Calculated properties

AgGaSbCl [No. 160], (11-20) facet, film thickness 8.7 Å by HSE06+D3(BJ) → calculated bandgap energy 2.14 eV
Na2TaVO6 [No. 146] by PET-MAD-S 1.6 (machine-learned potential) → elastic modulus C44 30.01 GPa, largest normal-mode wavenumber at the simulation cell's Brillouin-zone center 918.5 cm⁻¹
Hf3ZrO8 [No. 1] by HSE06@PBE → calculated largest spacing between adjacent energy levels near the Fermi level 6.052 eV, calculated HOMO-LUMO energy gap ΔE_HL 6.052 eV
GeSi3C3Sn [No. 6] by DFT (PBE) → calculated bandgap energy 0.00 eV
TiMo [Cmmm], (100) surface, 6.3 Å film by PET-MAD-S 1.6 (machine-learned potential) → γ_surf 2.72 J m-2
GaAlN2 [Cm], (010) surface, 7.9 Å film by PBE+D3 (remark: doubtful: it includes the strain energy of another functional's geometry) → γ_surf 2.36 J m-2
Na4SiGeO6 [No. 8] by DFT (PBEsol) → average distance from Si to its 4 nearest neighbors 1.654 Å, average distance from Ge to its 4 nearest neighbors 1.771 Å
Ru4Cu3Al3 [No. 12], (100) facet, film thickness 21.8 Å by DFT (r2SCAN) → calculated bandgap energy 0.00 eV
In3GaTeSe3 [No. 156], neutral vacancy on the In sublattice (site 2 of 3), supercell of 32 atoms by PBE+D3(BJ) → mean outward displacement of first-shell atoms from the defect site -0.741 Å, largest displacement of a host atom 1.328 Å
SnGe4 [No. 12], P at the Ge position (site 1 of 4), 4.17% P doping by DFT (PBE) → electronic DOS in a window of about ±0.4 eV centered on the Fermi energy 0.126 states/eV per atom
HfZrGeSiO8 [I-4] by DFT (PBE) → crystal density 6.685 g/cm^3, mean NN distance 1.799 Å, lattice parameter a 4.831 Å, average distance from Zr to its 8 nearest neighbors 2.228 Å, average distance from Hf to its 8 nearest neighbors 2.202 Å
ThPt2 [No. 227] by r²SCAN+SOC → electronic DOS in a window of about ±0.4 eV centered on the Fermi energy 0.660 states/eV per atom